## NiCp2 adsorbed on Si-terminated NiSi2(111)
RPBE//rev-vdW-DF2 results
remark: the same calculation in rev-vdW-DF2 missed its lab check
adsorption energy E<sub>ads</sub> (negative = bound): -0.12 eV
formation energy relative to Ni(s), CH<sub>4</sub>(g) and H<sub>2</sub>(g): 13.84 eV

## Si2H6 adsorbed on Mo(110) precovered with 4.5 N(CH3)2 per nm², 1.12 nm² cell
RPBE//rev-vdW-DF2 results
remark: the same calculation in rev-vdW-DF2 missed its lab check on clean surfaces; it may split as it lands
adsorption energy E<sub>ads</sub> (negative = bound): 0.23 eV

## CH<sub>2</sub>CCH<sub>2</sub> adsorbed on the Ru(10-11) surface
RPBE//rev-vdW-DF2 results
remark: the same calculation in rev-vdW-DF2 missed its lab check
adsorption energy E<sub>ads</sub> (negative = bound): -1.69 eV
formation energy (reference species: CH<sub>4</sub>(g), H<sub>2</sub>(g)): 3.15 eV

## BCl<sub>3</sub>/TiN(100), clean surface, molecularly adsorbed at 0.86 per nm²
RPA@PBEsol//r2SCAN+rVV10 results
remark: not checked against measurements
adsorption energy (negative if bound): -2.12 eV